We ran transition-state theory on rev-vdW-DF2//r²SCAN+rVV10 on the etch step H(g) → H (on its neighbour Ge), with the surface's Ge-Ge parted (the first reaction of H• near the Ge-Ge back bond of (*Ge)2GeCl2; once the site has reacted with 1 Cl2) on Ge(100)-(2×1) surface with every surface dimer terminated by one Cl per atom (1.28 nm^2 surface supercell) (remark: r2SCAN+rVV10 missed its lab check on barriers; a lower path may exist; another bond may react more easily; includes the strain of a crowded layer; semilocal DFT tends to lower or remove radicals' barriers; the saddle may be that of another motion) and found that its log10(rate/s⁻¹) per free site, from the gas at 1 Torr and 250 °C is 5.7 and its log10(rate/s⁻¹) per free site, from the gas at 1 Torr and 600 °C is 5.6.
When an In atom (bonded to 6 O; 3.35 Å from the defect) at an O vacancy holding one H (charge -1; as H on metal; the missing O was bonded to 2 In, 1 Ga and 1 Zn; nearest metals Zn at 1.6 Å, Ga at 2.2 Å, In at 2.4 Å, Ga at 3.1 Å and In at 3.3 Å) in InGaZnO4 in the amorphous phase is calculated with HSE06 on r²SCAN geometries (remark: such values missed their lab check, which had only other elements; a learned potential made the glass; metals trap two of the electrons, and in HSE06 such forms are almost never as stable as charge +1), the QCC C_Q for In-115 is -247 MHz.
We ran HSE06 (partly with r²SCAN force constants) + T-matrix and Boltzmann transport on interstitial Ni in zinc-blende AlAs [F-43m] (neutral) (remark: the same calculation in r2SCAN missed its lab check; rough, as an atom is too loosely held to be harmonic) and found that its defect concentration nd that lowers κL by 10% at 300 K is 3.6e+18 cm⁻³ and its defect concentration nd that lowers κL by 50% at 300 K is 4.8e+19 cm⁻³.
When the etch step (*O)3SiF + CF2(g) → (*O)2SiF-CF2-*O (CF2 inserting into the Si-O back bond) on α-cristobalite SiO2(101) with 4.9 single silanols per nm² (1.63 nm² cell) is calculated with HSE06-D3(BJ)//r²SCAN+rVV10 with a CCSD(T) cluster correction (remark: r2SCAN+rVV10 missed its lab check on barriers), the activation energy from the adsorbed state is 1.13 eV, the ΔETS vs. isolated reactants is 0.73 eV and the reverse barrier is 1.18 eV.
When the gas-phase reaction SiHBr3 → SiHBr2 + Br is calculated with ωB97M(2)//PBE0-D3(BJ) (remark: not checked against measurements), the enthalpy of reaction at 298 K is 381.1 kJ mol⁻¹.
When B-doped wurtzite GaN with B on 4.17% of cation sites ((0001) film, equibiaxial strain +1%, one SQS realization, cell contents Ga46B2N48) is calculated with r²SCAN+rVV10 (remark: not checked against measurements), the electromechanical coupling coefficient k_t² is 1.9 %.
When gaseous BCl3(PMe3) (name: trichloro(trimethylphosphine)boron) is calculated with ωB97M-V//ωB97X-D3(BJ) (remark: not checked against measurements), the vertical ionization energy is 9.69 eV and the adiabatic IE to a weakly bound cationic complex of fragments is 8.79 eV.
When the reaction PH2C(CH3)3(g) → PHC(CH3)3* + H* (dissociative adsorption; PHC(CH3)3 goes to the In atom and H to the P atom) at two bonded surface atoms (bare In and bare P) on bare (110) face of InP (slab area 1.47 nm² per cell) is calculated with HSE06-D3(BJ)//r²SCAN+rVV10 (remark: r2SCAN+rVV10 missed its lab check on barriers), the activation energy from the adsorbed state is 1.40 eV, the ΔETS (vs. separated reactants) is 0.04 eV and the reverse barrier is 1.12 eV.
When NbPtSi [Pnma, orthorhombic] (structure optimized with r2SCAN, axes chosen so that c > a > b) is calculated with PBEsol + Boltzmann transport with a constant mean free path (remark: the same calculation in r2SCAN missed its lab check), the apparent carrier density 1/(e·abs(⟨RH⟩)) at 295 K is 1.81 ×10²² cm⁻³ and the μH/λ at 295 K (mean free path λ in nm) is 1.74 cm²/(V s).
We ran HSE06 on r²SCAN geometries (VASP) on S substituting for Si at an extrinsic stacking fault (ESF) on (111) in silicon (Si) [Fd-3m, cubic] (defect charge of 0) (remark: not checked against measurements) and found that its segregation energy at the site closest to the fault plane (negative = bound) is -0.105 eV and its minimum segregation energy among sites near the fault, negative if attractive is -0.123 eV.
We ran r²SCAN+rVV10 on the reaction Si-OH + H2 → Si-H + H2O of one molecule with one Si-OH bond in Si36O75H6 model of amorphous SiO2 with a 1:6 OH-to-Si ratio (at one 1.62 Å bond picked as typical, with the attacked Si bonded to 4 O, and the leaving O to 1 H and 1 Si at an angle of 124° to the bond, in the product) (remark: the glass is a bond-switching model) and found that its net Bader charge of the silicon atom under attack is 3.12 e and its AIM charge on the attacking hydrogen atom from the reactant molecule is -0.66 e.
We ran r²SCAN ΔSCF on C on O's site in rutile SnO2 [P42/mnm] (charge +2, atom: O with 1 C at 1.28 Å and 2 Sn at 2.14 to 2.43 Å, 1.3 Å from the defect) (remark: such values missed their lab check) and found that its ΔBE(O 1s) vs. defect-free bulk is 2.87 eV, its initial-state O 1s binding-energy shift with respect to the pristine crystal is 2.58 eV and its final-state relaxation contribution to the O 1s BE shift from the perfect-lattice value is 0.29 eV.